Simulation summary

Formula; Symmetry; System; Theory; Remark; Largest local spin magnetic moment μ_spin [μB]
VCr2AlO6; #146; -; PBE; not the ground state; 2.437
Ba2NiB6O12; #148; -; PBEsol; -; 1.601
WVO3F2; Cmcm; -; PBE+U; -; 2.670
α-HMnO2; -; from an orthorhombic Pmc2_1 starting model; PBE+U; not the ground state; 3.845